Simulation summary

With MACE-MPA-0 (machine-learned potential), we obtain for AuInO2 [R-3m] (on the lattice of AgInO2) a lowest optical phonon frequency at Γ (imaginary shown as negative) of 83.98 cm-1.

Calculations on HfNBr [Pmmn] (at 4 GPa) with PBE+D3(BJ) yield a lowest optical phonon frequency at Γ (imaginary shown as negative) of 53.20 cm-1 and an average high-frequency dielectric constant of 5.922.

With Tersoff (force field), we obtain for ordered Ge0.375Si0.625 [P3m1, No. 156] (-1% biaxial strain in the (0001) plane) a lowest optical phonon frequency at Γ (imaginary shown as negative) of 81.89 cm-1.

Calculations on TiTaRu2 [P4/mmm, No. 123] with PET-MAD-S 1.6 (machine-learned potential) yield a lowest optical phonon frequency at Γ (imaginary shown as negative) of 125.9 cm-1.